Simulation summary

Formula & Symmetry & System & Method & Result & measured \\
\hline
SrRu$_2$Ge$_2$ & I4/mmm, No. 139 & As on the Ge site, 1 out of 10 & r²SCAN & lattice constant a 4.308 Å; lattice constant c 10.39 Å; mean distance from the doped site to its 4 nearest neighbours 2.410 Å; change in volume per atom -0.029 % & - \\
La$_4$SbSe$_3$ & I4/mmm, No. 139 & Sn on the Sb site, 1 out of 5 & r²SCAN & lattice constant a 6.242 Å; lattice constant c 12.46 Å; mean distance from the doped site to its 6 nearest neighbours 3.122 Å; change in volume per atom 0.174 % & - \\
SnGeS2Se2 & P3m1 & - & r2SCAN+D3(BJ) & lattice constant a 3.626 Å; lattice constant c 12.08 Å & - \\
Ca$_2$YAgSe$_4$ & P2/m, No. 10 & P on the Se site (next to 2 Ag, 3 Ca and 1 Y), 1 out of 16 & r²SCAN & lattice constant a 7.161 Å; lattice constant b 4.151 Å; lattice constant c 7.157 Å; mean distance from the doped site to its 6 nearest neighbours 2.765 Å; change in volume per atom -0.428 % & - \\
MoAl & Fd-3m, No. 227 & - & r²SCAN & lattice constant a 6.199 Å & - \\
LaNi$_4$Ge$_2$ & I4/mcm, No. 140 & Gd on the La site, 1 out of 4 & GGA-PBEsol & lattice constant a 7.331 Å; lattice constant c 7.427 Å; mean distance from the doped site to its 8 nearest neighbours 2.888 Å; change in volume per atom -0.830 % & - \\
Cu2CdGeTe4 & I-42m & Pb substituting for Cu, 1 in 8 & r²SCAN & lattice constant a 6.276 Å; lattice constant c 12.23 Å; mean distance from the doped site to its 4 nearest neighbours 3.058 Å; change in volume per atom 5.070 % & - \\
Zr$_3$Nb$_2$CN$_4$ & Cm, No. 8 & W on the Nb site (next to 3 C and 3 N), 1 out of 6 & r²SCAN & lattice constant a 5.545 Å; lattice constant b 3.200 Å; lattice constant c 13.21 Å; mean distance from the doped site to its 6 nearest neighbours 2.222 Å; change in volume per atom -0.383 % & - \\
In$_4$P$_2$AsSb & Amm2, No. 38 & S on the As site (site 1 of 2), 12.5% S substitution & r²SCAN & lattice constant a 4.331 Å; lattice constant b 8.650 Å; lattice constant c 24.50 Å; mean distance from the doped site to its 4 nearest neighbours 2.672 Å; change in volume per atom 0.268 % & - \\
HfZr$_3$C$_2$N$_2$ & Pmm2, No. 25 & - & r²SCAN & lattice constant a 3.279 Å; lattice constant b 4.620 Å; lattice constant c 6.570 Å & - \\
CaH$_4$SeO$_6$ & C2/c, No. 15 & - & HSE & lattice constant a 6.618 Å; lattice constant b 15.46 Å; lattice constant c 5.830 Å & - \\
ScZrN & P3m1, No. 156 & - & r²SCAN & lattice constant a 3.249 Å; lattice constant c 5.346 Å & - \\
Cs$_2$SbOF$_5$ & I4mm, No. 107 & - & r²SCAN & lattice constant a 6.331 Å; lattice constant c 9.800 Å & - \\
Fe$_2$Pd$_8$Pt & C2/m, No. 12 & - & r²SCAN & lattice constant a 13.85 Å; lattice constant b 3.920 Å; lattice constant c 6.213 Å; density 11.95 g/cm³; mean distance to the nearest neighbour 2.639 Å; β of the conventional cell 107.3 ° & - \\
AcAuAsH & P3m1, No. 156 & Ni on the Au site, 1 out of 8 & r²SCAN & lattice constant a 4.452 Å; lattice constant c 4.571 Å; mean distance from the doped site to its nearest neighbour 1.620 Å; change in volume per atom -2.686 % & - \\
Na$_2$CdSTe & P3m1, No. 156 & - & r²SCAN & lattice constant a 4.594 Å; lattice constant c 7.213 Å & - \\
MgZn2-type ScTc$_2$ & - & - & r²SCAN & lattice constant a 5.216 Å; lattice constant c 8.546 Å & a = 5.223, c = 8.571 Å (MgZn2 type (C14)) \\
MoNi$_2$ & I4/mmm, No. 139 & - & r²SCAN & lattice constant a 2.595 Å; lattice constant c 10.79 Å; density 9.754 g/cm³; mean distance to the nearest neighbour 2.510 Å; shortest distance between two atoms 2.468 Å & - \\
In$_3$B$_2$PAs$_4$ & Imm2, No. 44 & - & r²SCAN & lattice constant a 3.809 Å; lattice constant b 3.840 Å; lattice constant c 29.23 Å; density 5.412 g/cm³; mean distance to the nearest neighbour 2.337 Å; shortest distance between two atoms 2.166 Å & - \\
PbSnTe$_2$ & R-3m, No. 166 & - & r²SCAN & lattice constant a 4.561 Å; lattice constant c 44.77 Å; density 7.177 g/cm³; mean distance to the nearest neighbour 3.217 Å; shortest distance between two atoms 3.192 Å & - \\
Na2TiF6 & P-31m & - & r²SCAN & lattice constant a 5.353 Å; lattice constant c 4.619 Å & - \\
Pd$_3$Au$_2$In$_2$ & R-3m, No. 166 & Zn on the Au site, 1 out of 8 & r²SCAN & lattice constant a 4.540 Å; lattice constant c 20.39 Å; mean distance from the doped site to its 11 nearest neighbours 2.844 Å; change in volume per atom -0.750 % & - \\
Y$_3$AgAl$_3$Ge$_2$ & P31m, No. 157 & - & r²SCAN & lattice constant a 7.033 Å; lattice constant c 4.278 Å & - \\
NiP$_2$ & Pnnm, No. 58 & Co on the Ni site, 1 out of 8 & r²SCAN & lattice constant a 4.397 Å; lattice constant b 5.448 Å; lattice constant c 3.413 Å; mean distance from the doped site to its 6 nearest neighbours 2.222 Å; change in volume per atom -0.653 % & - \\